First-principles data

At the r2SCAN level, CoMn3Si4(10-11) [R3, #146] shows a surface energy of 1.8 J/m².